DFT results

At the HSE06-D3(BJ)//r2SCAN+rVV10 level, the reaction Hf(hfac)3* + F* → Hf vacancy + HfF(hfac)3(g) at a top Hf atom (originally bonded to 6 F) on (100) HfF4 surface (simulation cell with a 1.52 nm² cross-section parallel to the surface) (remark: not checked against measurements; a state may be metastable; crowded by its periodic images) shows a ΔE_des of the etch product of 2.52 eV. At the r2SCAN-D4//ωB97X-D3(BJ) level, the gas-phase dissociative electron attachment e⁻ + InMe(CF3) → InMe + CF3⁻ (remark: not checked against measurements) shows a thermodynamic threshold energy at 0 K of -0.32 eV. According to transition-state theory on ωB97M-V//r2SCAN+rVV10, the reaction [C2H5S]* + HfCp(NMe2)3 → NMe2* + [C2H5S]Hf(C5H5)(NMe2)2 (HfCp(NMe2)3 = (cyclopentadienyl)tris(dimethylamido)hafnium) at a full inhibitor layer of ethanethiol (bound by EtSH + OH* → C2H5S* + H2O; 3.3 per nm²) on OH-terminated amorphous HfO2 (6.7 OH nm⁻²) (1.19 nm² surface unit cell, gas-phase pressure of 10 Pa) (remark: not checked against measurements; an unconfirmed saddle; one patch of a glass that a learned potential made; the separated products may be too high; with estimated vibrations) has a log10 of the net turnover frequency in s⁻¹ at 150 °C, neglecting competing reactions of -8.5, a log10 of the net turnover frequency in s⁻¹ at 250 °C, neglecting competing reactions of -7.7 and a log10 of the net turnover frequency in s⁻¹ at 350 °C, neglecting competing reactions of -7.2. According to r2SCAN-D4//ωB97X-D3(BJ), gaseous Mo(CO)3(NH3) (name: amminetricarbonylmolybdenum) (remark: not checked against measurements) has a vertical ionisation energy (VIE) of 7.54 eV, an AIE of 7.37 eV, a vertical electron affinity of 0.77 eV, an electron affinity E(optimized neutral) − E(optimized anion) of 0.89 eV and an E(neutral) − E(anion) at the anion's equilibrium geometry of 0.93 eV. According to RPBE ΔSCF on r2SCAN+rVV10 geometries, an F atom (in F2S; bonded to S; one of 2 alike) of reacted SF4 (split into F2OS (with O from the slab, on Ir) and 2 × F (on Ir)) on Ir(111), with a quarter layer of O in fcc hollows (2×2) (coverage 0.98 per nm²) (remark: not checked against measurements; other products may be lower) has a ΔE_B(F 1s) vs. the mean for inequivalent S-bound F in SF4(g) after adding the work function Φ of the adsorbate-free surface of -2.43 eV. According to r2SCAN + T-matrix and Boltzmann transport, Ti on In's site in ZnInGaO4 (space group R3m) (ordered model, charge +1, no free-carrier scattering, 1e20 defects/cm³, averaged over directions) (remark: this method missed its lab check on dopants that give free carriers; the defect's scattering is probably a little low; the change in the bonds probably reaches beyond the atoms calculated; the real, disordered material conducts heat much less well; probably a little high, from the phonon mesh) has a phonon thermal conductivity degradation (T = 300 K) of 10 % and an increase in thermal resistivity at 300 K of 4.7 m K/kW. At the rev-vdW-DF2 level, HCl adsorbed on the Mo(110) surface precovered with 8.0 × 10^14 Cl atoms/cm² (1.12 nm² of surface per periodic cell) shows an intra-adsorbate Cl–H bond length of 1.30 Å. At the HISS + transition-state theory with a kT/h prefactor level, oxygen vacancy near the a-HfO2/a-In3GaZn2O8 interface (6.3 Å into the amorphous In3GaZn2O8 from interface 2, total charge +1, reaction: H in the O vacancy → the vacancy + H on a nearby anion) (remark: one path at one site in one model; may include a change elsewhere in the stack; the products have a lower arrangement; not checked against measurements) shows a log10 of the ZPE-corrected reverse rate constant in s⁻¹ at 125 °C of -2.1 and a log10 of the ZPE-corrected reverse rate constant in s⁻¹ at 400 °C of 4.3. According to r²SCAN, a B substitutional on C (BC) in 4H-SiC (4H polytype, charge -1, C3v symmetry, atom: the defect's B, with 4 Si as neighbours) has a largest eigenvalue of the on-site force-constant matrix (all other atoms held fixed) of 27.1 eV/Å², a middle eigenvalue of the on-site force-constant matrix with all other atoms held fixed of 26.9 eV/Å² and an on-site force constant along the softest direction (all other atoms fixed) of 26.7 eV/Å². At the r²SCAN level, a Zn atom (bonded to 4 O at 1.90 to 2.14 Å) in a-InGaZnO (In:Ga:Zn = 3:1:1) (pristine, quenched model 4) (remark: such values missed their lab check; a learned potential made the glass) shows a zinc-67 quadrupolar coupling C_Q of 26.0 MHz and an asymmetry η_Q of the quadrupole coupling tensor of 0.64. According to detailed balance with unit sticking on rev-vdW-DF2, CH2NH adsorbed on Al/Sc-terminated Al3Sc(111) (remark: this method missed its lab check on binding energies) has a log10 k_des (s⁻¹) at 200 °C of -4.3, a log10 k_des (s⁻¹) at 300 °C of -0.5 and a log10 k_des (s⁻¹) at 400 °C of 2.1. At the r2SCAN+rVV10 level, a single Al adatom on graphene (remark: this method missed its lab check on barriers) shows an activation energy for adatom hopping along the easiest direction of 0.102 eV. According to ωB97M-V/SMD//B3LYP-D4, the aqueous cleavage of the Si-O bond of SiF2-O in the ring SiF2O(SiH2O)4 (a cluster model of SiO2) by H3PO4 (associative pathway, 3 additional explicit waters, etchant concentration 1 mol/L) (remark: this method missed its lab check) has a maximum Gibbs energy rise from the reactants or any minimum to a later transition state at 25 °C of 49.5 kJ mol⁻¹, a log10 of the Eyring rate constant per bond (s⁻¹) at 25 °C and 1 M etchant of 4.1 and a decimal logarithm of the second-order Eyring rate coefficient per bond in dm³ mol⁻¹ s⁻¹ at 25 °C and infinite dilution of 4.1. According to r2SCAN+rVV10, an MFM capacitor at 0 V (ferroelectric: tetragonal P4mm BaTiO3 (001), both electrodes: Ir (001)) (17 cation planes thick, ending in TiO2, fcc Ir strained to fit the film, abrupt single-domain model, planes counted from the interface that the polarization points away from) (remark: not checked against measurements) has a layer-averaged cation Bader charge (cation layer 13) of 2.30 e, a layer-averaged cation Bader charge (cation layer 14) of 1.56 e, a layer-averaged cation Bader charge (cation layer 15) of 2.28 e, a layer-averaged cation Bader charge (cation layer 16) of 1.57 e and a layer-averaged cation Bader charge (cation layer 17) of 2.05 e. At the DD-RSH-CAM level, Li on Ca's site in CaF2 (space group Fm-3m) (remark: a further charge may be stable; this method missed its lab check) shows a lowest stable charge state of -1 e. At the ωB97M-V//ωB97X-D3(BJ) level, dissociative electron attachment to gas-phase BH2(CO) producing BH2⁻ and CO (remark: not checked against measurements; a ground state's spin is unsure) shows a thermodynamic threshold energy at 0 K of 2.01 eV. According to r2SCAN+rVV10 + spin-orbit coupling, an interstitial atom of In sitting inside the free-standing InSe monolayer (remark: such values missed their lab check) has a (2+/+) double donor level above the valence band of -0.79 eV, a (2+/+) double donor level below the conduction band of 2.84 eV and a vacuum-referenced (+2/+1) charge transition level of -7.03 eV. According to B2GP-PLYP-D3(BJ)//ωB97X-D3(BJ), the gas-phase dissociation MeNO2 → CH2NO2 + H (parent molecule: nitromethane) (remark: not checked against measurements) has a bond dissociation energy at 0 K of 4.21 eV. According to B3LYP-D4/C-PCM with no outer waters, aqueous [NiCl3(H2O)3] (octahedral, doublet) (remark: spin-contaminated) has an oxygen–hydrogen bond length for the most positive hydrogen of 0.974 Å, a zero-point vibrational energy of 205.5 kJ mol⁻¹ and a coordination number of nickel of 6. According to rev-vdW-DF2, C2H5 adsorbed on Al-terminated RuAl(100) precovered with 9.3 Al per nm² (1.07 nm² cell) (remark: this method missed its lab check on clean surfaces) has a formation energy (reference species: CH4(g), H2(g)) of 0.87 eV and a ΔΔE_ads vs. clean surface (positive = weaker binding) of 0.12 eV. According to r²SCAN, a B substitutional on In (BIn) in indium phosphide InP (charge 0, Td symmetry, local vibrational mode: the highest of 2, 3-fold degenerate) has a ¹¹B→¹⁰B isotope shift of the harmonic frequency for the defect's B atom of 20.2 cm^-1. At the r2SCAN+rVV10//rev-vdW-DF2 level, the decomposition of adsorbed SiClI to adsorbed SiCl and adsorbed I on silicon-terminated TiSi(210) (indexed with b < c < a) (remark: the same calculation in rev-vdW-DF2 missed its lab check) shows an activation energy from the adsorbed reactant of 0.17 eV. According to LAK + defect scattering theory, a Co substitutional on Ni (CoNi) in Ni2Al3 intermetallic (space group No. 164) (remark: not checked against measurements) has a Tr(Δρ_0)/(3c) (c → 0) of 1.79 μΩ cm per at.%. At the r2SCAN with HSE06 band edges + a polaron self-interaction correction level, a Na interstitial defect (Na_{i}) in ordered Hf0.5Zr0.5O2 (space group No. 2) (alloy with an ordered atomic arrangement) (remark: a lower state may be missing; such peaks were too low in GaN) shows a photoluminescence peak energy for radiative recombination of a valence-band hole with the defect in charge state 0 of 4.15 eV. At the DD-RSH-CAM level, a Mg substitutional on Al (MgAl) in ordered Ga0.125Al0.875N (space group No. 8) (ordered alloy, Wyckoff position 2a, coordinated by 4 N at an average distance of 1.90 Å) (remark: this method missed its lab check) shows a (0/-) acceptor level above the valence band of 1.23 eV and a (0/-) acceptor level below the conduction band of 4.76 eV. At the ωB97M-V//ωB97X-D3(BJ) level, the gas-phase reaction Si(OCH3)3(CH2CH2CH3) + cyclo[OSiH2OSiH2OSiH2] → Si(OCH3)2(CH2CH2CH3)(OSiH2OSiH2OSiH2OCH3) (second reactant: a molecular model of a siloxane ring of three Si; surface modeled: silica) (remark: not checked against measurements; a lower saddle may exist) shows a singlet TS enthalpy at 298 K with respect to the isolated reactants (step 1 of 2) of 34.9 kJ mol⁻¹. According to r2SCAN+rVV10, adsorbed AsCl3 on bare Cu(111) (molecular adsorption, coverage 1.14 nm⁻²) (remark: at best metastable, as a reacted form is lower in r2SCAN+rVV10) has a q_ads (Bader, net) of -0.20 e and an adsorbate-induced work-function shift, Δφ of 0.21 eV. According to r2SCAN+rVV10, the etch step (*Ge)(*GeH)2GeH + HF(g) + HF(g) → (*Ge)(*GeH)2GeF + HF(g) + H2(g) (HF replacing H, with a second HF as the proton's relay) on Ge(110):H (1 H per top Ge) (computational cell spanning 1.36 nm² in the surface plane) (remark: this method missed its lab check on barriers) has an activation barrier relative to the adsorbed reactants of 1.23 eV, a relative TS energy (separated reactants = 0) of 0.70 eV and a reverse activation barrier with respect to the adsorbed final state of 1.61 eV. At the ωB97M-V//r2SCAN+rVV10 level, the reaction O-H* + Mo(NtBu)2(NMe2)2 → O-Mo(NtBu)(NHtBu)(NMe2)2* (Mo(NtBu)2(NMe2)2 = bis(tert-butylimido)bis(dimethylamido)molybdenum) on OH-terminated amorphous Al2O3 (7.2 OH nm⁻²) (cell footprint 2.22 nm²) (remark: r2SCAN+rVV10 missed its lab check on barriers; a lower path may exist; a proton moves first, over the path's highest saddle; one patch of a glass that a learned potential made; the slab has a lower form) shows a transition-state energy (relative to the separated reactants, after a proton's move) of -1.72 eV and a transition-state energy of a proton's move on adsorption (relative to the separated reactants) of -1.56 eV. According to r²SCAN, an extra Ga atom in amorphous Si4O5N2 (charge 0, mean over cells) (remark: a learned potential made the glass; charge or spin leaves the guest in some cells) has a Q_Bader(Ga) at the saddle point of the migration path of 0.45 e, a net spin moment at the migration saddle point of 1 Bohr magnetons, a nearest-neighbor distance of Ga at the transition state of migration of 2.35 Å and an E_strain(TS) of the amorphous host, migration of 1.35 eV. According to PBE0-D3(BJ)/SMD//B3LYP-D4, the aqueous cleavage of the Si-O bond of Si(OH)F2-OSiH3 (a cluster model of SiO2) by HF2⁻ (2 further explicit waters, etchant at 1 mol/L, associative path) (remark: this method missed its lab check) has an Int3 adduct free energy vs. free reactants (25 °C) of 8.0 kJ mol⁻¹, a Gibbs free energy of the fourth transition state (Si-O bond cleavage) relative to the separated reactants at 25 °C of 10.8 kJ mol⁻¹ and a relative Gibbs energy of the post-reaction complex (25 °C, separated reactants as zero) of -12.8 kJ mol⁻¹. At the harmonic transition-state theory on r2SCAN+rVV10//rev-vdW-DF2 level, the MoSi2(112) surface reaction SiF4* → SiF3* + F* (tetragonal structure, Si-terminated slab, 14.5 at./nm² of preadsorbed F) (1.24 nm² of surface per periodic cell) (remark: the same calculation in rev-vdW-DF2 missed its lab check on clean surfaces' barriers; the surface itself rearranges; the layer rearranges into a lower form than its reference; the layer has a lower arrangement that the search missed; counts from the reactant's rearranged layer; the top may be too high, as its layer is in a higher form than the reactant's; may include a further rebuilding of the surface; only an estimate, as no saddle converged) shows a decadic logarithm of the forward rate coefficient in s⁻¹ at 200 °C of -22.2, a decadic logarithm of the forward rate coefficient in s⁻¹ at 300 °C of -16.5 and a decadic logarithm of the forward rate coefficient in s⁻¹ at 400 °C of -12.5.